First-principles data

Compound	Space group	Functional	Result
Sn₂InNaF₈	P2/m	r2SCAN+rVV10	conduction-band effective mass along the bc-plane normal 0.49 m_0; electron effective mass along the b axis 0.63 m_0; electron effective mass along [001] 0.93 m_0
GaSI	Pca2₁	r2SCAN+rVV10	first-neighbor distance r(Ga–S) 2.30 Å; first-neighbor distance r(Ga–I) 2.48 Å
GeIrS₃	P2₁/m	r2SCAN+rVV10	PDOS(E_F) of germanium 4s orbitals per eV per atom of Ge 0.15; PDOS(E_F) of germanium 4p orbitals per eV per atom of Ge 0.16; PDOS(E_F) of iridium 5d orbitals per eV per atom of Ir 0.27; PDOS(E_F) of sulfur 3p orbitals per eV per atom of S 0.19
TaNiVS4	Imma	r²SCAN	barycentre of the filled part of the S 3p band referenced to the Fermi energy -4.42 eV
InMnPt₂	I4/mmm	r²SCAN	absorptive part ε_2 of the interband dielectric function averaged from 800 to 2500 nm 20
Ru₃Ti₂Zr	P4/mmm	r²SCAN	elastic stiffness C11 407 GPa; elastic stiffness C12 107 GPa; elastic stiffness C13 124 GPa; elastic stiffness C33 405 GPa; elastic stiffness C44 79.9 GPa; elastic stiffness C66 80.0 GPa
Sn5PTe4	Imm2	r2SCAN+rVV10	400–700 nm absorption cross section per volume of a sphere in water in the small-particle limit 9.7 μm²/μm³; 700–1350 nm absorption cross section per volume of a sphere in water in the small-particle limit 1.6 μm²/μm³
AuPt₂Sr₄	R3̄m	r²SCAN	first-neighbor distance r(Sr–Pt) 3.18 Å; first-neighbor distance r(Sr–Au) 3.21 Å
TiSc₂K₂S₆	C2/m	r²SCAN	n(K 3p) per atom summed over filled states 6.0; DOS-weighted average of E − E_VBM over occupied K 3p states -13.48 eV; n(Sc 3d) per atom summed over filled states 1.6; n(Ti 3d) per atom summed over filled states 2.5; n(S 3p) per atom summed over filled states 4.9; DOS-weighted average of E − E_VBM over occupied S 3p states -2.16 eV
Pd₁₂Hf₃Y	P4/mmm	r²SCAN	calculated electronic band gap 0.00 eV
Cu₃Pb₂B₄O₁₁	P2/c	HSE06	maximum absolute site-projected moment within Cu spheres 0.74 μ_B
K₂C₃O₅N₄	P2₁/c	HSE06	calculated direct band gap 2.66 eV; calculated energy gap including spin-orbit interaction 2.66 eV
USrS₂F	P4/nmm	r²SCAN	magnitude of the U spin magnetic moment with spin-orbit coupling 2.11 μ_B
Co₂Sc₂Pa	Immm	r²SCAN	n(Co 3d) per atom summed over filled states 7.9; barycentre of the filled part of the Co 3d band referenced to the Fermi energy -2.20 eV
GdCuO3	Pnma	r²SCAN	elastic stiffness C11 137 GPa; elastic stiffness C12 135 GPa; elastic stiffness C13 76.5 GPa; elastic stiffness C22 314 GPa; elastic stiffness C23 115 GPa; elastic stiffness C33 209 GPa
In₃Au₂Mg₈	Cmmm	r²SCAN	interband contribution to ε_2 at 0.5 eV 104; interband contribution to ε_2 at 0.75 eV 60; interband contribution to ε_2 at 1 eV 42; interband contribution to ε_2 at 1.25 eV 34; interband contribution to ε_2 at 1.5 eV 27; interband contribution to ε_2 at 2 eV 17